Computed values

Within HSE06, an O vacancy near the interface of SiO₂ on Si₀.₂₅Ge₀.₇₅(001) at its own lattice constant (2-coordinated site (all Si) in amorphous SiO₂, 1.5 Å away from interface 1) (remark: one site in one model; one charge is only metastable; this method missed its lab check; includes rebonding) is found to have an ε_vert(+1→0) − E_VBM(Si₀.₂₅Ge₀.₇₅) of 0.74 eV, a structural relaxation energy after vertical charging, q = +1 to q = 0 of 2.68 eV and a ΔQ = (Σ m_i ΔR_i²)^½ between charge states +1 and 0 of 9.3 amu^½ Å.